First-principles data

Calculations on subsurface O_i beneath Ni/Si-terminated NiSi(010) (axes b < a < c, weakest-bound O of an adlayer of 5.2 atoms/nm² (3 per cell) moved below the surface to its most stable site 2.15 to 4.3 Å deep, other O atoms left on the surface) with BEEF-vdW on rescaled rev-vdW-DF2 geometries (remark: the same calculation in rev-vdW-DF2 missed its lab check on pure metals; metastable, as a structure with a displaced host atom lies lower) yield an energy relative to O on the surface of 3.17 eV.